First-principles data

Pt5S2Se4Te4 [P3m1, trigonal]
functional: HSE06+D3(BJ)
calculated electronic band gap: 0.00 eV

Zn7S3Se4 [Imm2, orthorhombic], +1% biaxial strain in the (001) plane, other dimensions held
functional: HSE06 hybrid DFT
calculated electronic band gap: 2.51 eV

TiSiGe [Amm2, orthorhombic], +1.5% biaxial strain in the (010) plane, other dimensions held
functional: r2SCAN meta-GGA
calculated electronic band gap: 0.00 eV

C4H6I2N2Zn [Cmcm], at 4 GPa
functional: HSE06+D3
calculated electronic band gap: 4.60 eV

FeRuPt4Ni4 [P4mm, tetragonal], +1.5% biaxial strain in the (110) plane
functional: r2SCAN meta-GGA
calculated electronic band gap: 0.00 eV

ZrNH [F-43m, cubic]
functional: B1WC
calculated electronic band gap: 2.72 eV

Co2FeAl [Fm-3m, cubic], +0.8% biaxial strain in the (110) plane
functional: HSE06 hybrid DFT
calculated electronic band gap: 0.00 eV

Mo2VSe2Te4 [P3m1, trigonal], -1% biaxial strain in the (0001) plane
functional: PBEsol+DMFT
calculated electronic band gap: 0.00 eV